Simulation summary

Compound  Method  Remark  ΔH_diss(298 K) [kJ mol⁻¹]
gas-phase reaction [GaCl2(NEtMe)]2 → 2 GaCl2(NEtMe)  CCSD(T)//PBE0-D3(BJ)  not checked against measurements  249.6